Q: What does G₀W₀@r²SCAN, with spin-orbit coupling where it matters, at 300 K give for RbHfAsSe (P2$_1$/m) (start: r²SCAN, carriers: electrons)?
A: The electron DOS effective mass (G0W0) is 1.23 m0.

Q: What does G₀W₀@r²SCAN, with spin-orbit coupling where it matters, at 300 K give for Bi2O3 (P-421c) (start: r²SCAN, carriers: electrons)?
A: The electron DOS effective mass (G0W0) is 0.36 m0.